DFT results

HSE06 on r²SCAN+rVV10 geometries gives the perovskite modification of SrTiO<sub>3</sub> ((001) film at +0.5% biaxial strain, space group Ima2) (remark: not checked against measurements; its symmetry isn't settled) a calculated VBM–CBM gap of 3.55 eV.
transition-state theory on rev-vdW-DF2//r²SCAN+rVV10 gives the reaction C-H* + MoO2Cl2 → C-MoO2Cl* + HCl (ligand exchange on a hydrogen-ended surface) on diamond(111), with one H on each top C atom (0.88 nm² cell) (remark: not checked against measurements) a log10(rate/s⁻¹) per free site from the gas at 1 Torr, 100 °C of -40.2, a log10(rate/s⁻¹) per free site from the gas at 1 Torr, 200 °C of -31.4, a log10(rate/s⁻¹) per free site from the gas at 1 Torr, 300 °C of -25.5, a log10(rate/s⁻¹) per free site from the gas at 1 Torr, 400 °C of -21.4, a log k (base 10, s⁻¹) referenced to the adsorbed state, T = 100 °C of -32.6 and a log k (base 10, s⁻¹) referenced to the adsorbed state, T = 200 °C of -23.0.
HSE06 on r²SCAN geometries predicts that an In atom (bonded to 5 O; 2.57 Å from the defect) at interstitial H (charge +1; as a hydroxyl; nearest metals Zn at 2.4 Å, In at 2.6 Å, Zn at 2.6 Å, Zn at 2.8 Å and In at 2.9 Å) in low-density amorphous InGaZnO<sub>4</sub> (5.24 g/cm³) (remark: such values missed their lab check, which had only other elements; a learned potential made the glass) has a C_Q (e²qQ/h) of ¹¹⁵In of 260 MHz.
optB88-vdW//r²SCAN+rVV10 predicts that the reaction OH* + HexSH → C6H13S* + H2O (HexSH = hexanethiol) on amorphous Al<sub>2</sub>O<sub>3</sub> with 7.2 OH per 100 Å² of surface (1.11 nm² cell) (remark: not checked against measurements; one patch of a glass that a learned potential made; the product isn't quite the equation's; the slab has a lower form) has a ΔE<sub>r</sub> for non-interacting reactants going to non-interacting products of -0.32 eV.
RPBE//r²SCAN+rVV10 gives the etch step (*Ge)2(*SiH)GeH + H2O(g) → (*Ge)2GeH(OH) + *SiH2 (H2O breaking the Ge-Si dimer bond) on Si<sub>0.5</sub>Ge<sub>0.5</sub>(100)-(2×1) with one H per dimer atom (1.22 nm² cell) (remark: not checked against measurements; one random arrangement of the alloy) an adsorption energy of the unreacted molecule (negative = exothermic) of 0.10 eV and a reaction energy referenced to the separated reactants of 0.32 eV.
RPBE-D3//r²SCAN+rVV10 gives atomic O adsorbed on Ge(100)-(2×1), with one H on each dimer atom (coverage 0.78 per nm²) (remark: not checked against measurements; at best metastable, as a reacted form is lower in r2SCAN+rVV10; a bond of the surface opens) an E<sub>ads</sub> (negative for stable adsorption) of -5.10 eV and an energy of adsorption from half an isolated O<sub>2</sub> molecule of -2.21 eV.
ωB97M-V//ωB97X-D3(BJ) gives the gas-phase dissociative ionization e⁻ + InMe2I → InMeI⁺ + CH3 + 2 e⁻ (remark: not checked against measurements) a thermodynamic energy threshold E<sub>thr</sub> at 0 K of 9.32 eV.
ωB97M-V/SMD//B3LYP-D4 predicts that TS1 of Si(OH)F<sub>2</sub>-OSiH<sub>3</sub> + H2O (Si–O scission, HF-assisted, aqueous, SiO<sub>2</sub> cluster model) (3 further explicit waters, etchant at 1 mol/L, associative path; at this point: Si-O forms) has a WBI of the Si–O bond to the leaving group of 0.73, an IAO charge on the central Si atom of 2.00 e, an intrinsic atomic orbital (IAO) charge of the departing oxygen of -1.02 e and a WBI(Si–O, forming) of 0.21.
PBEsol ΔSCF on HSE06 geometries predicts that an O atom (bonded to 1 Si at 1.64 Å and 2 In at 2.15 to 2.23 Å; 3.2 Å from the defect's centre; 0.1 Å into the amorphous InGaZnO4 from the interface) at an O vacancy with added N (charge +3; spin moment 2 μB; 0.2 Å into the amorphous InGaZnO4 from the interface) in a stack of amorphous SiO<sub>2</sub> film on amorphous InGaZnO<sub>4</sub> (remark: atoms' shifts narrowly missed their lab check; one small model of the interface; the mean of any spin-split line; includes a wider rearrangement of the stack; atoms move off their sites) has an O 1s binding energy shift with respect to the same atom without the defect of 1.37 eV.
ωB97M-V//ωB97X-D3(BJ) gives the gas-phase dissociative electron attachment e⁻ + V(NMe2)4 → V(NMe2)3 + NMe2⁻ (remark: not checked against measurements) a thermodynamic energy threshold E<sub>thr</sub> at 0 K of 2.42 eV.
PBEsol ΔSCF on r²SCAN+rVV10 geometries gives a surface Hf atom (bonded to 6 O, and to O of the adsorbate; 1.1 Å below the adsorbate-free surface's top heavy atom) beside intact adsorbed N2O on clean (-111) face of HfO<sub>2</sub> in the monoclinic phase (coverage 0.76 per nm²) (remark: its lab check passed, but had no case like this; less sure for a transition metal in a compound) a Hf 4f7/2 core-level shift with respect to the substrate line of 0.30 eV.
PBEsol on r²SCAN geometries gives Ru on Ti's site in amorphous Ti42Si8N50 (mean over sites) (remark: not checked against measurements; a learned potential made the glass) a substitutional formation energy referenced to bulk Ru and bulk Ti of 2.78 eV.
PBE0-D3(BJ) predicts that the gas-phase reaction AlMe2(NMe2) → AlMe(NMe2) + Me (remark: not checked against measurements) has a BDE_298 of 335.3 kJ mol⁻¹ and a ΔrS(298 K, 1 bar) of 155 J/(mol K).
r²SCAN+rVV10 predicts that the reaction Si-H* + RuO4 → Si-(RuO4·H)* on Si(100)-(2×1) with two H per dimer, one on each dimer atom (1.18 nm² cell) has a H–O separation at the saddle point for the bond that forms of 1.94 Å, an O–Si separation at the saddle point for the bond that forms of 2.24 Å, a Si–H separation at the saddle point for the bond that breaks of 1.52 Å and a minimum possible magnitude of the transition state's imaginary frequency of 118 cm^-1.
r2SCAN meta-GGA gives the (31-42) twin boundary of HCP Ru a shortest Ru–Ru interatomic distance of 2.36 Å.
RPBE//rev-vdW-DF2 predicts that the reaction CH2NH* → CH2N* + H* on Mo(321) (remark: not checked against measurements) has a reaction energy E<sub>rxn</sub>, non-interacting separate adsorbates of -0.68 eV.
LAK on r²SCAN+rVV10 geometries predicts that 2H-MoTe<sub>2</sub> (space group P63/mmc) with Ta replacing 3.12% of the Mo atoms (4.1×10²⁰ cm⁻³) (bulk layered crystal, periodic array of neutral dopants, at the undoped r2SCAN+rVV10 lattice, no spin-orbit coupling) (remark: not checked against measurements) has a ΔE<sub>V</sub> on doping (host-core aligned) of 0.040 eV, a spectral weight retained by the valence band edge of 95 %, a fraction of the valence band edge state on tantalum of 2.4 %, a doping-induced conduction band edge shift (aligned at the host cores) of 0.021 eV, a spectral weight retained by the conduction band edge of 98 % and a tantalum character of the conduction band edge of 0.7 %.
PBEsol ΔSCF on r²SCAN geometries predicts that the carbon–vacancy complex (CN–VO) in orthorhombic Si<sub>2</sub>N<sub>2</sub>O (disilicon dinitride oxide) (#36) (charge +1, atom: N with 3 Si at 1.65 to 1.77 Å, 2.7 Å from the defect) (remark: such values missed their lab check) has a N 1s BE shift vs. pristine crystal of 1.48 eV.
binary-encounter-Bethe (BEB) theory on Hartree-Fock orbitals with an ωB97M-V threshold predicts that gaseous BrF2 (name: bromine difluoride) (remark: not checked against measurements) has a maximum total EI cross section of 5.16 Å² and an electron energy at the ionization cross section maximum of 102 eV.
RPBE//r²SCAN+rVV10 gives the etch step (*O)2Si(OH)2 + H2O(g) + H2O(g) → (*O)Si(OH)3 + *OH + H2O(g) (H2O breaking the Si-O back bond, with a second H2O as the proton's relay; once the site has reacted with 1 H2O) on silanol-terminated alpha-cristobalite SiO<sub>2</sub> (101) surface, 4.9 OH nm⁻², all single silanols (1.63 nm² cell) (remark: r2SCAN+rVV10 missed its lab check on barriers; a higher saddle may lie on the way) a barrier height measured from the adsorbed state of 1.58 eV, a TS energy relative to separated reactants of 0.88 eV and an energy barrier of the back reaction from the adsorbed products of 0.90 eV.
RPBE//rev-vdW-DF2 predicts that chd adsorbed on Al-terminated Al3Ti(110) (chd: 1,3-cyclohexadiene) (remark: the same calculation in rev-vdW-DF2 missed its lab check) has an adsorption energy (negative values indicate binding) of 0.19 eV and a formation energy ΔE<sub>f</sub> with respect to gaseous CH<sub>4</sub> and H<sub>2</sub> of 7.45 eV.
PBEsol (partly with r²SCAN force constants) + T-matrix and Boltzmann transport gives a substitutional titanium impurity at the carbon site (TiC) in zinc-blende silicon carbide (charge +2, Ti relaxed off the site, like an interstitial beside a vacancy, no free-carrier scattering) (remark: the same calculation in r2SCAN missed its lab check on dopants that give free carriers; the defect's scattering is probably a little low; may not be converged in the phonon mesh; from a small supercell, whose images affect the defect strongly) a defect concentration n<sub>d</sub> that lowers κ<sub>L</sub> by 10% at 300 K of 2.2e+18 per cm³ and a defect concentration n<sub>d</sub> that lowers κ<sub>L</sub> by 50% at 300 K of 3.6e+19 per cm³.
r²SCAN + T-matrix and Boltzmann transport gives interstitial Li in β-Ga2O3 (C2/m) (charge +1, no free-carrier scattering, 1e20 defects/cm³, averaged over directions) (remark: this method missed its lab check on dopants that give free carriers; the defect's scattering is probably a little low) a κ<sub>lat</sub> at 300 K with defect-induced IFC changes alone (defect mass set to zero) of 16.4 W m⁻¹ K⁻¹.
r2SCAN meta-GGA gives an O atom (bonded to 2 In and 2 Zn; 3.24 Å from the defect) at an O vacancy (charge 0; the missing O was bonded to 3 In and 1 Zn; nearest metals In at 2.0 Å, In at 2.4 Å, Zn at 2.6 Å, In at 2.8 Å and Zn at 3.4 Å) in In-Zn-O in the amorphous phase (In:Zn at. ratio 1:1) (remark: such values missed their lab check; a learned potential made the glass) an oxygen-17 quadrupolar coupling C_Q of 2.23 MHz and an EFG tensor asymmetry of 0.80.
ωB97M-V//ωB97X-D3(BJ) predicts that the gas-phase dissociation Ir(acac)(C4H6)⁻ → Ir(acac)⁻ + 1,3-C4H6 (acac: acetylacetonato, ligand: butadiene) (remark: not checked against measurements; a ground state's spin is unsure) has a ΔE<sub>diss</sub>(0 K) of 3.50 eV.
r2SCAN meta-GGA predicts that interstitial nitrogen (N<sub>i</sub>) in cubic RuAl (ruthenium aluminide) (#221) (most stable site, N next to 2 Al and 4 Ru) (remark: rough, from a coarse k-mesh) has a defect relaxation volume of 7.2 Å³.
transition-state theory on r²SCAN+rVV10 gives the reaction O-H* + Ti(NMe2)4 → O-Ti(NMe2)3* + HNMe2 (Ti(NMe2)4 = tetrakis(dimethylamido)titanium) at a full inhibitor layer of acetic acid (bound by AcOH + OH* → C2H3O2* + H2O; 4.1 per nm²), less one molecule per cell, on amorphous TiO2 with 4.1 OH per nm² (1.46 nm² cell, gas at 10 Pa) (remark: not checked against measurements; from a constrained structure, not a true saddle; one patch of a glass that a learned potential made; with estimated vibrations) an activation energy for reaction out of the adsorbed state from the Arrhenius equation at 250 °C of 0.11 eV, a log10 of the frequency factor for reaction of the adsorbed molecule in s⁻¹ at 250 °C of 7.6, a base-10 logarithm of the unimolecular rate constant from the adsorbed state in s⁻¹ at 250 °C of 6.5, a log10 of the backward rate constant (s⁻¹) at 250 °C of -2.0 and a log10 of the reaction probability at 250 °C of -5.5.
ωB97M-V//ωB97X-D3(BJ) predicts that F atom loss from gaseous CF<sub>3</sub>COOH to form CF<sub>2</sub>C(O)OH (parent molecule: trifluoroacetic acid) (remark: not checked against measurements) has a bond cleavage energy at 0 K of 5.01 eV.
ωB97M-V//ωB97X-D3(BJ) gives bond cleavage in isolated TaO(NH<sub>2</sub>)⁻ giving TaO⁻ + NH<sub>2</sub> (remark: not checked against measurements) a ΔE<sub>diss</sub>(0 K) of 4.25 eV.
ωB97X-D3(BJ) predicts that the gas-phase abstraction TS connecting the reactants TiBr<sub>4</sub> + CH<sub>3</sub> to the products TiBr<sub>3</sub> + CH<sub>3</sub>Br (doublet path) has an imaginary frequency ν‡ (absolute value) of 561 cm^-1, a length of the additional Ti-C bond between the two reactants of 4.09 Å, a Mayer bond order for the additional inter-reactant Ti-C bond of 0.15, a q<sub>Hirshfeld</sub> (first reactant fragment) of -0.08 e and a net unpaired spin population on the atoms from the first reactant of 0.34.
HSE06 hybrid DFT predicts that an O vacancy with added 2 F near the interface of amorphous Al2O3 on amorphous InGaZnO4 (1.4 Å into the amorphous Al2O3 from interface 2) (remark: one site in one model; shallow levels aren't counted) has a stable charge q between the valence and conduction band edges of a-InGaZnO<sub>4</sub> of 0.00 e.
DFT-LDA gives wurtzite AlN co-doped with Ca (8.33% of cation sites) and Zr (8.33% of cation sites) ((0001) film at +2% biaxial strain, one quasi-random Al40Ca4Zr4N48 cell, single domain) (remark: the same calculation in r2SCAN+rVV10 missed its lab check) an out-of-plane d<sub>33</sub>,f of a substrate-clamped film of 11.11 pm/V.